{"formula": "Zr₂TaNbGe₂", "sg": "Immm", "xc": "r²SCAN", "DOS at EF with SOC [per eV per atom]": 0.44}
{"formula": "Cs₂ScTe₃", "sg": "Cmcm", "xc": "r²SCAN+rVV10", "DOS at EF with SOC [per eV per atom]": 0.09}
{"formula": "Hf₃Zr₄P₈", "sg": "C2/m", "xc": "r²SCAN", "DOS at EF with SOC [per eV per atom]": 0.36, "atomisation energy per atom including spin-orbit effects [eV atom⁻¹]": 5.87}
{"formula": "EuIr2B2", "sg": "Fddd", "xc": "r²SCAN", "DOS at EF with SOC [per eV per atom]": 0.61}
{"formula": "Sc₆Sn₂O", "sg": "P3̄m1", "xc": "r²SCAN", "DOS at EF with SOC [per eV per atom]": 0.57}
{"formula": "KRa₄F₁₀", "sg": "I4/m", "xc": "r²SCAN", "DOS at EF with SOC [per eV per atom]": 1.00}
{"formula": "Ba₅PdAu₄", "sg": "P4/mmm", "xc": "r²SCAN", "DOS at EF with SOC [per eV per atom]": 0.72}
{"formula": "BaIn2Sn3", "sg": "P6/mmm", "xc": "r²SCAN", "DOS at EF with SOC [per eV per atom]": 0.51}
{"formula": "LaPt2SnSi", "sg": "P4/nmm", "xc": "r²SCAN", "DOS at EF with SOC [per eV per atom]": 0.53}
{"formula": "Mg₃PdAu₄", "sg": "P4/mmm", "xc": "r²SCAN", "DOS at EF with SOC [per eV per atom]": 0.30}
{"formula": "YHfCu₂Ga₂", "sg": "P6̄m2", "xc": "r²SCAN", "DOS at EF with SOC [per eV per atom]": 0.44}
{"formula": "In₂Sn₇", "sg": "P3̄1m", "xc": "r²SCAN", "DOS at EF with SOC [per eV per atom]": 0.49}
{"formula": "Sc2CrRe3", "sg": "R-3m", "xc": "r²SCAN", "DOS at EF with SOC [per eV per atom]": 0.44}
{"formula": "YAu₂GaAl", "sg": "P4/nmm", "xc": "r²SCAN", "DOS at EF with SOC [per eV per atom]": 0.39}
{"formula": "Pd₃Cu₆Au", "sg": "P2₁/m", "xc": "r²SCAN", "DOS at EF with SOC [per eV per atom]": 0.30}
{"formula": "RaCrS₃", "sg": "P6₃/mmc", "xc": "r²SCAN", "DOS at EF with SOC [per eV per atom]": 0.96}
{"formula": "Ba₆AuGa₂N", "sg": "P2₁/c", "xc": "r²SCAN", "DOS at EF with SOC [per eV per atom]": 0.40}
{"formula": "NbPd14Sb", "sg": "P4/mmm", "xc": "r²SCAN", "DOS at EF with SOC [per eV per atom]": 0.78}
{"formula": "Li₃Ba₂GaBi₄", "sg": "P4̄m2", "xc": "r²SCAN+rVV10", "DOS at EF with SOC [per eV per atom]": 0.22}
{"formula": "Hf3Zr2N4", "sg": "C2/m", "xc": "r²SCAN", "DOS at EF with SOC [per eV per atom]": 0.33, "atomisation energy per atom including spin-orbit effects [eV atom⁻¹]": 7.10}
{"formula": "MgNiSb", "sg": "Pnma", "xc": "r²SCAN", "DOS at EF with SOC [per eV per atom]": 0.47}
{"formula": "YAlTe₂", "sg": "Pm", "xc": "r²SCAN+rVV10", "DOS at EF with SOC [per eV per atom]": 0.001}
{"formula": "Hf4IrPd3", "sg": "Pm", "xc": "r²SCAN", "DOS at EF with SOC [per eV per atom]": 0.70}
{"formula": "V₂Ni₅Pt₅", "sg": "C2/m", "xc": "r²SCAN", "DOS at EF with SOC [per eV per atom]": 0.90, "atomisation energy per atom including spin-orbit effects [eV atom⁻¹]": 5.13}
{"formula": "LaRhCuSn₂", "sg": "P2₁/m", "xc": "r²SCAN", "DOS at EF with SOC [per eV per atom]": 0.49}
{"formula": "NbRu₂Pt", "sg": "P4/mmm", "xc": "r²SCAN", "DOS at EF with SOC [per eV per atom]": 0.69, "atomisation energy per atom including spin-orbit effects [eV atom⁻¹]": 6.37}
{"formula": "CaNi₂Sb₂", "sg": "P4/nmm", "xc": "r²SCAN", "DOS at EF with SOC [per eV per atom]": 0.55}
{"formula": "ThCuSnH", "sg": "P3̄m1", "xc": "r²SCAN", "DOS at EF with SOC [per eV per atom]": 0.06}
{"formula": "CrNi₁₅Sb₄", "sg": "P4/mmm", "xc": "r²SCAN", "DOS at EF with SOC [per eV per atom]": 0.75}
{"formula": "Rb₄PaU₃Te₈", "sg": "R3̄m", "xc": "r²SCAN+rVV10", "DOS at EF with SOC [per eV per atom]": 0.42}
{"formula": "Ta₆RuGa", "sg": "Pm3̄", "xc": "r²SCAN", "DOS at EF with SOC [per eV per atom]": 0.63}
{"formula": "HfPt6Al", "sg": "P4/mmm", "xc": "r²SCAN", "DOS at EF with SOC [per eV per atom]": 0.49, "atomisation energy per atom including spin-orbit effects [eV atom⁻¹]": 5.98}